First-principles data

Fe4NiGa2 [R-3m], neutral Ni-on-Fe antisite (next to 7 Fe, 4 Ga and 3 Ni), 28-atom cell, from the pure elements by r2SCAN+rVV10 (remark: doubtful: it includes the strain energy of another functional's geometry) => energy of formation -0.3 eV
Rb2GeF6 [P63mc], neutral Ge vacancy, 36-atom cell, from the pure elements by DFT-r2SCAN (remark: doubtful: the cell, or its vacuum, may be too small for this result) => energy of formation 15.5 eV
PbCdSTe [Pmm2], neutral S vacancy (next to 2 Cd and 4 Pb), 32-atom cell, from the pure elements by r2SCAN+rVV10+SOC (remark: doubtful: it includes the strain energy of another functional's geometry) => energy of formation 2.0 eV
CaAg6Al6 [C2/m], neutral Al vacancy (site 2 of 2), 26-atom cell, from the pure elements by PET-MAD-S 1.6 (machine-learned potential) => energy of formation 0.6 eV
Na2CdSnBr6 [R3], neutral Br vacancy (site 2 of 2), 30-atom cell, from the pure elements by DFT-HSE06 => energy of formation 2.9 eV
InAlSb$_{2}$ [R3m], neutral indium antisite on the aluminum site (site 1 of 2), 32-atom supercell, elemental reference states by DFT (LDA) (remark: doubtful: it includes the strain energy of another functional's geometry) => energy of formation 0.0 eV
NiGaSn [F$\bar{4}$3m], neutral oxygen interstitial defect, 24-atom supercell, elemental reference states by DFT-PBEsol => energy of formation 1.1 eV
Y8P3Se4S [R-3m], neutral Y vacancy (next to 2 P, 1 S and 3 Se), 32-atom cell, from the pure elements by PET-OMat-S (machine-learned potential) => energy of formation 2.2 eV